First-principles data

1. Ga4Al4PAs7 [R3], Sn substituting for Al (site 2 of 2), 1 in 8: DFT-r2SCAN unit cell dimension a 9.901 Å, unit-cell edge length c 11.95 Å, average distance from the dopant site to its 4 nearest neighbors 2.694 Å, relative change in volume per atom 1.613 %
2. WTiN₂ [P3m1, #156], O on the N site (next to 1 Ti and 3 W), dopant: O, 25%: DFT-r2SCAN unit cell dimension a 3.022 Å, unit-cell edge length c 12.05 Å, average distance from the dopant site to its 4 nearest neighbors 2.152 Å, relative change in volume per atom -0.290 %
3. Ni15RhAl16 [Fm-3m]: DFT-r2SCAN unit cell dimension a 11.49 Å
4. InBi₃Sn₂Se₈ [C2/m, #12], S on the Se site (next to 3 Bi), dopant: S, 6.25%: DFT-HSE06 unit cell dimension a 13.77 Å, b 4.110 Å, unit-cell edge length c 15.61 Å, average distance from the dopant site to its 3 nearest neighbors 2.729 Å, relative change in volume per atom -0.470 %
5. Pb₂SeTe [Pm, #6], Bi on the Te site (site 3 of 3), on 1 of 6 sublattice sites: DFT-r2SCAN unit cell dimension a 6.417 Å, b 6.339 Å, unit-cell edge length c 10.07 Å
6. Cd₂Cs₂SPo₂ [C2/m, #12]: DFT-PBEsol unit cell dimension a 14.77 Å, b 4.711 Å, unit-cell edge length c 9.048 Å
7. BAl₄PSb₄ [Cm, #8]: DFT-r2SCAN unit cell dimension a 7.168 Å, b 4.141 Å, unit-cell edge length c 17.28 Å, mass density 4.164 g cm⁻³, mean nearest-neighbour distance 2.471 Å, avg. NN distance (Sb) 2.497 Å
8. VSe [Cmcm], Ta substituting for V, 1 in 16: DFT-r2SCAN unit cell dimension a 3.857 Å, b 6.364 Å, unit-cell edge length c 6.028 Å, average distance from the dopant site to its 6 nearest neighbors 2.676 Å, relative change in volume per atom 0.245 %
9. Nb₈As₃P₅ [Pmm2, #25], Ta on the Nb site (site 8 of 8), dopant: Ta, 12.5%: DFT-r2SCAN unit cell dimension a 3.372 Å, b 3.387 Å, unit-cell edge length c 23.18 Å, average distance from the dopant site to its 6 nearest neighbors 2.598 Å, relative change in volume per atom -0.157 %
10. In₅PdSc [P4/mmm, #123]: DFT-r2SCAN unit cell dimension a 4.642 Å, unit-cell edge length c 7.254 Å
11. SnMgSi₂O₆ [R3, #146]: HSE06+D3 unit cell dimension a 4.721 Å, unit-cell edge length c 20.39 Å, mass density 3.736 g cm⁻³, mean nearest-neighbour distance 1.817 Å, mean interlayer distance 6.798 Å
12. Cu₃NiLa₂Si₄ [P4̄m2, #115]: DFT-PBEsol unit cell dimension a 4.108 Å, unit-cell edge length c 9.711 Å
13. Ni₁₂Pt₂Ge₇ [P6̄, #174], In on the Ge site (site 1 of 3), on 1 of 14 sublattice sites: DFT-r2SCAN unit cell dimension a 10.13 Å, unit-cell edge length c 2.930 Å, average distance from the dopant site to its 9 nearest neighbors 2.568 Å, relative change in volume per atom 1.298 %
14. Al₅CoSc [P4/mmm, #123], Fe on the Co site, on 1 of 4 sublattice sites: DFT-r2SCAN unit cell dimension a 4.105 Å, unit-cell edge length c 6.639 Å, average distance from the dopant site to its 8 nearest neighbors 2.414 Å, relative change in volume per atom 0.227 %
15. SrP₂ [P2₁/c, #14], Te on the P site (site 2 of 3), on 1 of 24 sublattice sites: DFT-r2SCAN unit cell dimension a 6.188 Å, b 12.01 Å, unit-cell edge length c 7.638 Å, average distance from the dopant site to its 2 nearest neighbors 2.810 Å, relative change in volume per atom 2.140 %
16. In₄P₃Sb [P1, #1], Pb on the In site (site 1 of 8), on 1 of 16 sublattice sites: DFT-r2SCAN unit cell dimension a 4.305 Å, b 7.481 Å, unit-cell edge length c 14.72 Å, average distance from the dopant site to its 4 nearest neighbors 2.743 Å, relative change in volume per atom 1.484 %